Computed values

SnSe2-supported ZrSSe layer (Se-Zr-S bottom to top) in the registry halfway between AbC AbC and AbC BcA, stacking written from the bottom layer up, anion sites capitalized, lattice mismatch fully accommodated by strain | r²SCAN+rVV10 (remark: not checked against measurements) | relative energy with respect to AbC AbC stacking: 21.78 meV per unit cell | vdW gap d_vdW (atomic plane to atomic plane): 3.250 Å | potential step ΔV (upper minus lower vacuum): 68.1 mV